{"formula": "ordered W0.75Mo0.25", "sg": "Cmcm, No. 63", "xc": "r²SCAN", "mean Bader basin volume (W) [Å³]": 16.2, "mean Bader basin volume (Mo) [Å³]": 14.8}
{"formula": "VB3", "sg": "R-3m", "xc": "r²SCAN", "mean Bader basin volume (V) [Å³]": 8.3, "mean Bader basin volume (B) [Å³]": 7.6}
{"formula": "Sr6Sn2N", "sg": "Fm-3m", "xc": "r²SCAN", "mean Bader basin volume (Sr) [Å³]": 23.1, "mean Bader basin volume (Sn) [Å³]": 64.2, "mean Bader basin volume (N) [Å³]": 19.2}
{"formula": "La2Ag12Al5", "sg": "R-3m, No. 166", "xc": "r²SCAN", "mean Bader basin volume (La) [Å³]": 23.4, "mean Bader basin volume (Ag) [Å³]": 20.7, "mean Bader basin volume (Al) [Å³]": 13.3}
{"formula": "K2CoP4O12", "sg": "Cc, No. 9", "xc": "r2SCAN+U", "mean Bader basin volume (K) [Å³]": 20.2, "mean Bader basin volume (Co) [Å³]": 9.5, "mean Bader basin volume (P) [Å³]": 2.9, "mean Bader basin volume (O) [Å³]": 16.2}
{"formula": "CaPt5Si3", "sg": "Cmcm, No. 63", "xc": "r²SCAN", "mean Bader basin volume (Ca) [Å³]": 14.5, "mean Bader basin volume (Pt) [Å³]": 21.5, "mean Bader basin volume (Si) [Å³]": 10.7}
{"formula": "BaSr3Ir", "sg": "P21, No. 4", "xc": "r2SCAN+rVV10", "mean Bader basin volume (Ba) [Å³]": 46.6, "mean Bader basin volume (Sr) [Å³]": 40.4, "mean Bader basin volume (Ir) [Å³]": 59.6}
{"formula": "La6CoIn2", "sg": "C2/m", "xc": "r²SCAN", "mean Bader basin volume (La) [Å³]": 28.8, "mean Bader basin volume (Co) [Å³]": 20.4, "mean Bader basin volume (In) [Å³]": 46.6}
{"formula": "BaRh5As3", "sg": "Cmcm", "xc": "r²SCAN", "mean Bader basin volume (Ba) [Å³]": 24.7, "mean Bader basin volume (Rh) [Å³]": 17.1, "mean Bader basin volume (As) [Å³]": 16.7}
{"formula": "Cs2KHgBr5", "sg": "Cmc21", "xc": "r2SCAN+rVV10", "mean Bader basin volume (Cs) [Å³]": 38.6, "mean Bader basin volume (K) [Å³]": 22.0, "mean Bader basin volume (Hg) [Å³]": 24.6, "mean Bader basin volume (Br) [Å³]": 42.1}
{"formula": "Hf8CN4", "sg": "R-3m, No. 166", "xc": "r²SCAN", "mean Bader basin volume (Hf) [Å³]": 15.6, "mean Bader basin volume (C) [Å³]": 14.6, "mean Bader basin volume (N) [Å³]": 11.9}
{"formula": "Na5TbMo4O16", "sg": "I41/a, No. 88", "xc": "r²SCAN", "mean Bader basin volume (Na) [Å³]": 8.9, "mean Bader basin volume (Tb) [Å³]": 13.3, "mean Bader basin volume (Mo) [Å³]": 10.3, "mean Bader basin volume (O) [Å³]": 16.7}
{"formula": "CaPdVO5", "sg": "P-1", "xc": "r²SCAN", "mean Bader basin volume (Ca) [Å³]": 12.0, "mean Bader basin volume (Pd) [Å³]": 13.4, "mean Bader basin volume (V) [Å³]": 7.5, "mean Bader basin volume (O) [Å³]": 13.8}
{"formula": "CoRh5Ga6", "sg": "Immm, No. 71", "xc": "r²SCAN", "mean Bader basin volume (Co) [Å³]": 12.1, "mean Bader basin volume (Rh) [Å³]": 16.3, "mean Bader basin volume (Ga) [Å³]": 11.0}
{"formula": "MgVPt2", "sg": "P4/mmm, No. 123", "xc": "r²SCAN", "mean Bader basin volume (Mg) [Å³]": 5.2, "mean Bader basin volume (V) [Å³]": 9.7, "mean Bader basin volume (Pt) [Å³]": 22.5}
{"formula": "C10H24N2NiO6", "sg": "C2, No. 5", "xc": "r2SCAN+rVV10", "mean Bader basin volume (N) [Å³]": 12.2, "mean Bader basin volume (H) [Å³]": 5.7, "mean Bader basin volume (Ni) [Å³]": 9.0, "mean Bader basin volume (C) [Å³]": 7.7, "mean Bader basin volume (O) [Å³]": 17.0}
{"formula": "Sr3Ca3As4P2", "sg": "P-62m", "xc": "r2SCAN+rVV10", "mean Bader basin volume (Sr) [Å³]": 20.0, "mean Bader basin volume (Ca) [Å³]": 15.3, "mean Bader basin volume (As) [Å³]": 38.0, "mean Bader basin volume (P) [Å³]": 36.3}
{"formula": "C10H11NO3S", "sg": "P-1", "xc": "r2SCAN+rVV10", "mean Bader basin volume (C) [Å³]": 9.6, "mean Bader basin volume (H) [Å³]": 6.3, "mean Bader basin volume (O) [Å³]": 17.1, "mean Bader basin volume (N) [Å³]": 15.5, "mean Bader basin volume (S) [Å³]": 5.8}
{"formula": "Be(BH4)2", "sg": "C2/c, No. 15", "xc": "r2SCAN+rVV10", "mean Bader basin volume (Be) [Å³]": 1.8, "mean Bader basin volume (B) [Å³]": 3.6, "mean Bader basin volume (H) [Å³]": 9.5}
{"formula": "KAuF6", "sg": "R-3m", "xc": "r²SCAN", "mean Bader basin volume (K) [Å³]": 19.0, "mean Bader basin volume (Au) [Å³]": 11.4, "mean Bader basin volume (F) [Å³]": 15.1}
{"formula": "C13H8Br3NO", "sg": "P-1, No. 2", "xc": "r2SCAN+rVV10", "mean Bader basin volume (C) [Å³]": 9.8, "mean Bader basin volume (H) [Å³]": 5.9, "mean Bader basin volume (O) [Å³]": 16.7, "mean Bader basin volume (N) [Å³]": 14.0, "mean Bader basin volume (Br) [Å³]": 36.4}
{"formula": "SrAlSbO5", "sg": "C2/c, No. 15", "xc": "r²SCAN", "mean Bader basin volume (Sr) [Å³]": 16.5, "mean Bader basin volume (Al) [Å³]": 3.6, "mean Bader basin volume (Sb) [Å³]": 8.7, "mean Bader basin volume (O) [Å³]": 15.2}
{"formula": "Na17Al5O16", "sg": "Cm, No. 8", "xc": "r²SCAN", "mean Bader basin volume (Na) [Å³]": 9.1, "mean Bader basin volume (Al) [Å³]": 3.5, "mean Bader basin volume (O) [Å³]": 20.7}
{"formula": "KTlCoI4", "sg": "P21/m, No. 11", "xc": "r2SCAN+U+rVV10", "mean Bader basin volume (K) [Å³]": 22.8, "mean Bader basin volume (Tl) [Å³]": 33.4, "mean Bader basin volume (Co) [Å³]": 15.2, "mean Bader basin volume (I) [Å³]": 50.7}
{"formula": "BaAl2", "sg": "Fd-3m, No. 227", "xc": "r²SCAN", "mean Bader basin volume (Ba) [Å³]": 26.5, "mean Bader basin volume (Al) [Å³]": 25.2}
{"formula": "Hf3Pd4In", "sg": "P4/mmm, No. 123", "xc": "r²SCAN", "mean Bader basin volume (Hf) [Å³]": 13.9, "mean Bader basin volume (Pd) [Å³]": 21.0, "mean Bader basin volume (In) [Å³]": 18.5}
{"formula": "Sr3ReH7", "sg": "P63/mmc, No. 194", "xc": "r²SCAN", "mean Bader basin volume (Sr) [Å³]": 20.1, "mean Bader basin volume (Re) [Å³]": 19.4, "mean Bader basin volume (H) [Å³]": 12.2}
{"formula": "InTi3Te6", "sg": "P21/m, No. 11", "xc": "r2SCAN+rVV10", "mean Bader basin volume (In) [Å³]": 26.0, "mean Bader basin volume (Ti) [Å³]": 11.3, "mean Bader basin volume (Te) [Å³]": 35.3}
{"formula": "CuAu-I-type MnPt", "xc": "r²SCAN", "mean Bader basin volume (Mn) [Å³]": 10.2, "mean Bader basin volume (Pt) [Å³]": 19.1}
{"formula": "LaRhIn4", "sg": "Cmcm, No. 63", "xc": "r²SCAN", "mean Bader basin volume (La) [Å³]": 24.1, "mean Bader basin volume (Rh) [Å³]": 22.0, "mean Bader basin volume (In) [Å³]": 24.1}
{"formula": "La2Zr2O5Te2", "sg": "I4/mmm, No. 139", "xc": "r2SCAN+rVV10", "mean Bader basin volume (La) [Å³]": 19.5, "mean Bader basin volume (Zr) [Å³]": 11.4, "mean Bader basin volume (O) [Å³]": 16.9, "mean Bader basin volume (Te) [Å³]": 37.2}
{"formula": "Tl2RaBr8", "sg": "C2/m, No. 12", "xc": "r2SCAN+rVV10", "mean Bader basin volume (Tl) [Å³]": 23.5, "mean Bader basin volume (Ra) [Å³]": 33.2, "mean Bader basin volume (Br) [Å³]": 39.4}